Calculated properties

2H-aluminum nitride, H–Zn complex (H(i)–Zn(Al)), charge -1, spin 1/2, about Cs symmetry, nucleus: Al with 4 N at 1.84 to 1.91 Å, 3.9 Å from the atom with the most spin, mean of 2 alike | HSE06 (remark: this charge is never the stable one) | quadrupole coupling eQVzz/h of ²⁷Al: -3.95 MHz | field-gradient asymmetry η: 0.46 | net spin on the atom (in its Voronoi cell): 0.014 electrons | net s spin on the atom (in its PAW sphere): 0.004 electrons | net p spin on the atom (in its PAW sphere): 0.008 electrons | net d spin on the atom (in its PAW sphere): 0.002 electrons
corundum (aluminium oxide), Cu–N complex (Cu(i)–N(O)), charge +2, spin 1, about C1 symmetry, nucleus: Al with 5 O at 1.81 to 2.03 Å, 1 N at 1.95 Å and 1 Cu at 2.26 Å, 2.26 Å from the atom with the most spin | PBEsol on HSE06 geometries | quadrupole coupling eQVzz/h of ²⁷Al: -7.18 MHz | net spin on the atom (in its Voronoi cell): -0.002 electrons